First-principles data

crystal & space group & method & result \\
\hline
KCuTe2 & P21/c & r2SCAN meta-GGA & heat of formation -0.53 eV atom⁻¹ \\
ZnGa₄As₄S & #160 & r2SCAN meta-GGA & electronic dielectric permittivity εel (r2SCAN meta-GGA) 10.09 \\